Computed values

We ran LAK on r²SCAN geometries on an O atom (bonded to 1 In, 1 Ga and 1 Zn; 3.40 Å from the defect) at an O vacancy (charge 0; the missing O was bonded to 2 Ga and 1 Zn; nearest metals Ga at 1.5 Å, Ga at 1.6 Å, Zn at 1.9 Å, Zn at 3.1 Å and Ga at 3.7 Å) in low-density non-crystalline InGaZnO₄ (mass density 5.24 g/cm³) (remark: such values missed their lab check; a learned potential made the glass) and found that its C_Q(¹⁷O) is 5.03 MHz.
We ran r²SCAN + harmonic transition-state theory on dangling bond on a silicon atom with two nitrogen and one oxygen nearest neighbors, in the vicinity of the Si₂N₂O/Si(001) interface (3.5 Å into the amorphous Si2N2O from interface 1, total charge 0, reaction: Si• + HCl → Si-Cl + H) (remark: one path at one site in one model; an end point may not be fully relaxed; more than one step, with one saddle converged; the products have a lower arrangement; only H's modes are counted; no tunnelling; not checked against measurements) and found that its deuterium kinetic isotope effect (kH/kD) for the backward reaction at 125 °C is 1.4 and its deuterium kinetic isotope effect (kH/kD) for the backward reaction at 400 °C is 1.4.
We ran ωB97M-V/SMD//B3LYP-D4 on the aqueous cleavage of the Si-N bond of SiF3-NHSiH3 (a cluster model of silicon nitride) by water (helped by acetic acid) (3 further explicit waters, etchant at 1 mol/L, associative path) (remark: this method missed its lab check; in ωB97M-V/SMD it lies below a neighboring minimum, so is no barrier from that side) and found that its Gibbs free energy of the second transition state (H transfer) relative to the separated reactants at 25 °C is 7.0 kJ mol⁻¹.
We ran TASK on an O vacancy near the Si(001)/SiO₂ boundary (model no. 3) (interface 1, depth 2.7 Å into a-SiO₂, 2 silicon neighbors) (remark: one site in one model; one charge is only metastable; not converged with the cell's size; the same calculation in HSE06 missed its lab check) and found that its thermodynamic transition level ε(+2/+1) relative to the Si valence band maximum is -0.16 eV and its thermodynamic transition level ε(+2/0) relative to the Si valence band maximum is -1.96 eV.
We ran transition-state theory on rev-vdW-DF2//r²SCAN+rVV10 on the reaction HfCp(NMe2)3 → C11H22HfN3* + H* (by C-H scission; HfCp(NMe2)3 = (cyclopentadienyl)tris(dimethylamido)hafnium) at a full inhibitor layer of 2,2,6,6-tetramethyl-3,5-heptanedione (enol) (bound by Hthd → C11H19O2* + ½ H2; 1.9 per nm²), less one molecule per cell, on clean (0001) surface of ruthenium (1.57 nm² supercell, gas pressure 10 Pa) (remark: not checked against measurements; assumes that the H is carried off; the inhibitors move aside, over an unknown barrier; with estimated vibrations) and found that its log10 of the net rate per site in s⁻¹ at 150 °C, ignoring competing reactions is 3.4, its log10 of the net rate per site in s⁻¹ at 250 °C, ignoring competing reactions is 3.9 and its log10 of the net rate per site in s⁻¹ at 350 °C, ignoring competing reactions is 2.6.
We ran HISS on the C–Zn complex (C_Si–Zn_Si) in silicon-I (total magnetic moment 2 μB for q = 0 and 1 μB for q = -1) (remark: the spin is unsure; such values missed their lab check) and found that its E(q = 0, Req of q = -1) − E(q = 0, Req of q = 0) is 0.19 eV, its HR factor, q = 0, starting at the q = -1 geometry is 7.9, its effective vibrational energy ħΩ of the charge 0 state along the 0/-1 configuration coordinate is 24 meV, its E(q = -1, Req of q = 0) − E(q = -1, Req of q = -1) is 0.21 eV, its HR factor, q = -1, starting at the q = 0 geometry is 7.8 and its effective vibrational energy ħΩ of the charge -1 state along the 0/-1 configuration coordinate is 27 meV.
When an O atom (bonded to 4 In at 2.04 to 2.30 Å) in amorphous indium gallium oxide with an atomic In:Ga ratio of 3:1 (defect-free quenched configuration #4) is calculated with r2SCAN meta-GGA (remark: such values missed their lab check; a learned potential made the glass), the C_Q(¹⁷O) is -2.95 MHz and the quadrupolar asymmetry is 0.33.
When an O atom (bonded to 1 Ga and 2 Zn at 1.79 to 2.01 Å) in amorphous Ga-Zn oxide (Ga:Zn = 1:2) (defect-free, quenched sample 2) is calculated with r²SCAN with semicore states (remark: such values missed their lab check; a learned potential made the glass), the C_Q(¹⁷O) is 4.96 MHz.
When gaseous HfHCp2Cl is calculated with ωB97X-D3(BJ), the total dipole moment is 3.69 D.
When the removal of one surface atom as NiI2(g) on I-covered NiAl(110) at a coverage of 8.7 I atoms/nm², starting from the clean surface (A = 0.92 nm² per surface cell) is calculated with rev-vdW-DF2//r²SCAN+rVV10 (remark: not checked against measurements; a rebuilt layer, which a real surface needn't reach; an upper bound), the ΔE_removal at the most favorable site found, with any ligands drawn from the surface is 3.74 eV.
We ran RPBE//rev-vdW-DF2 on cyclo[CCH2CH2CHCHCH2CH2CH] adsorbed on Ir(111) precovered with 5.0 O per nm² (lateral cell area: 1.61 nm²) (remark: the same calculation in rev-vdW-DF2 missed its lab check on clean surfaces) and found that its formation energy relative to CH₄(g) and H₂(g) is 9.80 eV.
When a Ga atom (bonded to 4 O; 3.41 Å from the defect) at an O vacancy holding one H (charge +1; as H on metal; the missing O was bonded to 2 In and 1 Ga; nearest metals Ga at 1.8 Å, In at 2.2 Å, In at 2.4 Å, Ga at 3.4 Å and Zn at 3.5 Å) in a-In–Ga–Zn–O with cation ratio In:Ga:Zn = 3:1:2 is calculated with HSE06 on r²SCAN geometries (remark: such values missed their lab check; a learned potential made the glass), the ⁷¹Ga NMR quadrupolar coupling parameter C_Q is -18.9 MHz.